With r2SCAN+rVV10, we obtain for K2GeAs2 (Ibam) a number of electrons in occupied 3p states per K atom of 6.0, a barycentre of the filled part of the K 3p band referenced to the valence band edge E_v of -14.53 eV, a number of electrons in occupied 4s states per Ge atom of 1.3, a barycentre of the filled part of the Ge 4s band referenced to the valence band edge E_v of -9.05 eV, a number of electrons in occupied 4p states per Ge atom of 2.5 and a number of electrons in occupied 4s states per As atom of 1.7. With r2SCAN+rVV10, we obtain for Rb4Ce3InSe8 (R-3m) a shortest In–Se distance of 2.87 Å, a shortest Ce–Se distance of 2.97 Å and a shortest Rb–Se distance of 3.41 Å. Calculations on Y3CoAl3 (C2/m) with r2SCAN yield an average volume per atom of 22.2 Å3/atom. With r2SCAN, we obtain for Zr5O2 (C2/c) a C44 of 91.0 GPa, a C55 of 84.1 GPa, a C66 of 63.3 GPa, a C15 of 1.2 GPa, a C25 of 3.2 GPa and a C35 of -7.0 GPa.